First-principles data

Compound  Space group  System  Method  Remark  Result
L12 Mg3In  Pm-3m  (221) surface  DFT-r2SCAN  -  surface energy 0.67 J/m²
(112)-oriented Co$_2$OsSi$_4$ surface  I4$_1$/a, #88  no spin  DFT-r2SCAN  -  surface energy 2.00 J/m²
CsScHf$_3$O$_8$  Cm, #8  -  r²SCAN0  -  ΔE$_f$ -3.62 eV/atom
zircon ThGeO$_4$  -  -  DFT-HSE06  -  calculated min. direct gap 5.99 eV
NaPbMgInSe$_4$  Imma, #74  -  DFT-r2SCAN  -  bulk elastic modulus 55 GPa
ordered Sn$_{0.2}$Ge$_{0.8}$Te  R3m, #160  -  r²SCAN+rVV10  -  atomic volume 28.1 Å3/atom
RaHfTe$_3$  Pnma, #62  temperature: 300  r²SCAN+rVV10  -  lattice thermal conductivity along the most conductive direction at room temperature (BTE, r2SCAN) 1.23 W/mK; direction-averaged phonon thermal conductivity of the isotopically pure crystal at room temperature from the Boltzmann transport equation with r2SCAN 1.10 W/mK; relative weight of four-phonon processes in the scattering of heat-conducting phonons at room temperature (r2SCAN Boltzmann transport) 9.7 %; thermal-conductivity-weighted median phonon mean free path at room temperature from r2SCAN BTE calculations 6.1 nm; κ$_L$ along a at room temperature (BTE, r2SCAN) 1.12 W/mK; lattice thermal cond. κ$_{latt}$ ∥ b (T = 300 K, r2SCAN, Boltzmann eq.) 1.23 W/mK
ZnNi$_9$Si$_2$AsO$_{16}$  R$\bar{3}$m, #166  -  r²SCAN+U  the magnetic order is undecided  maximum on-site magnetic moment 1.62 μ_B; saturation magnetic polarisation J$_s$ 0.00 T; magnitude of the spin polarization at the Fermi level 0.00 %; ferromagnetic stabilization energy relative to the lowest competing magnetic order -20 meV per magnetic atom
(150)-oriented RaAu surface  Cmcm, #63  -  DFT-r2SCAN  -  surface energy 0.44 J/m²
(0001)-oriented MgNi$_3$O$_7$ surface  R$\bar{3}$c, #167  no spin  DFT-r2SCAN  -  E$_{vac}$ − E$_{VBM}$ 8.47 eV
Ba2MgIrO6  Fm-3m  (331) surface  DFT-r2SCAN  -  surface energy 1.23 J/m²
Ca4MgNi  F-43m  -  DFT-r2SCAN  -  E$_p$,mid/E$_p$,max of the three principal plasma energies 1; flat-surface absorptance averaged over the solar spectrum 29 %; luminous transmittance in daylight (10 nm film) 44 %; plasmonic FOM (−Re ε/Im ε) at 633 nm 1.23; reflectance at 633 nm 73 %; 633 nm reflectivity contrast between light polarizations 0 points
CuPb$_2$  P4$_2$/mnm, #136  -  DFT-r2SCAN  -  ΔE$_f$ 0.21 eV/atom
HfTi2O6  I41/amd  gap: G0W0  derived from HSE06, and from the Bethe-Salpeter equation (on r²SCAN's bands, from G0W0's gap), with any spin-orbit correction  -  excitation energy of the lowest optically active exciton, including any spin-orbit correction 3.77 eV
Sr$_7$Sn$_3$O$_2$  Cmmm, #65  -  r²SCAN, for the best-conducting or the mean polarisation  above a zero of ε1 at 0.59 eV that is too damped to count  energy of the first plasmon for the polarisation of highest conductivity or averaged over polarisations 8.09 eV
LiCuCl$_4$  P2$_1$/c, #14  -  r²SCAN+U+rVV10  -  lattice thermal conductivity along the a axis at room temperature from the Boltzmann transport equation with r2SCAN+U 1.75 W/mK; lattice thermal conductivity along the b axis at room temperature (BTE, r2SCAN+U) 1.93 W/mK; c-axis lattice thermal conductivity at room temperature from the Boltzmann transport equation with r2SCAN+U 0.83 W/mK; relative weight of four-phonon processes in the scattering of heat-conducting phonons at room temperature (r2SCAN+U Boltzmann transport) 13.8 %; MFP above which phonons contribute half of κ$_L$ at room temperature from the Boltzmann transport equation with r²SCAN+U 7.5 nm; orientation-averaged κ$_{ph}$ at room temperature with all elements monoisotopic (Boltzmann transport, r2SCAN with a Hubbard U correction) 1.44 W/mK
NaLaRh2O6  Pmn21  (010) surface  DFT-r2SCAN  -  electron work function 5.34 eV
Sm2B4O9  P-1  -  an optimally tuned hybrid  4f levels left out  calculated band gap 8.52 eV
TmHO  P$\bar{4}$3m, #215  -  DFT-r2SCAN  4f moments left out  magnetization M 0.00 μB per atom
CsAu$_2$Zn  R$\bar{3}$m, #166  spin-orbit: if heavy  the Boltzmann equation for a metal (r²SCAN, scaled by Ziman's formula, with PBEsol's spin-orbit correction)  -  r2SCAN Ziman electron-phonon resistivity at 77 K, SOC-corrected where applicable 5.97 micro-ohm cm
(010)-oriented V$_2$Ni$_2$Ga$_2$Ge$_7$ surface  Imm2, #44  no spin  DFT-r2SCAN  -  electron work function 4.54 eV
SrW$_2$O$_6$  Pbcn, #60  -  r²SCAN+U  -  bulk elastic modulus 124 GPa
CaGeTe$_2$  Pm, #6  -  r²SCAN+rVV10  -  ΔE$_f$ -0.95 eV/atom
Ta$_5$Nb$_4$Ni$_{28}$  P2$_1$/m, #11  -  DFT-r2SCAN  -  ΔE$_f$ -0.30 eV/atom
ZnBe$_3$Te$_4$  P$\bar{4}$3m, #215  temperature: 300  Boltzmann equation in PET-MAD, on a structure that the potential relaxed and DFT didn't  -  direction-averaged lattice thermal conductivity at room temperature from the phonon BTE with a machine-learning interatomic potential 26.85 W/mK; phonon thermal conductivity in the direction of highest conductivity at room temperature from Boltzmann transport calculations with an ML potential 26.85 W/mK; lattice thermal conductivity along the least conductive direction at room temperature (BTE, machine-learned potential) 26.85 W/mK; max-to-min anisotropy ratio of the phonon thermal conductivity at room temperature from BTE calculations with a machine-learned force field 1.00; MLIP-BTE average κ$_{lat}$ at room temperature with no isotope scattering 29.85 W/mK; average phonon linewidth as a percentage of frequency at room temperature from a BTE calculation with a machine learning potential (MLP) 0.51 %
CdGeS$_2$  R$\bar{3}$m, #166  -  r²SCAN with the gap of HSE06, with independent particles  -  maximum principal long-wavelength index of refraction 3.76; single-oscillator energy E$_0$ 3.5 eV
Cu2CdSiTeSe3  Cm  -  Boltzmann equation in r²SCAN  -  directionally averaged lattice thermal conductivity κ$_L$ at room temperature from the r2SCAN phonon BTE 3.20 W/mK; lattice thermal conductivity along the least conductive direction at room temperature (BTE, r2SCAN) 2.90 W/mK; κ$_L$,max/κ$_L$,min at room temperature (r2SCAN, BTE) 1.17; average phonon linewidth-to-frequency ratio at room temperature from the Boltzmann transport equation with r2SCAN 3.30 %; proportion of κ$_L$ due to wave-like phonon tunnelling at room temperature (Boltzmann equation, r2SCAN) 4.00 %
Sc3Ga2Al6Ge  C2/m  -  DFT-r2SCAN  -  300 K resistivity of 8-nm-wide square nanowires calculated with the r²SCAN functional 28.0 micro-ohm cm
PtGeO$_4$  Fdd2, #43  -  DFT-r2SCAN  -  ΔE$_f$ -1.22 eV/atom
Y$_2$RhIrTe$_2$  I$\bar{4}$2d, #122  -  r²SCAN+rVV10  -  atomic volume 22.8 Å3/atom
TiNb2O3  P4/mmm  -  r²SCAN+U  -  density ρ 6.45 g/cm³; formation energy ΔE$_{cp}$ relative to the most competing phases 60 meV per atom; density of states at the Fermi level 0.20 per eV per atom
Dy$_6$ReO$_{12}$  P2$_1$/c, #14  -  DFT-r2SCAN  -  ΔE$_f$ -3.45 eV/atom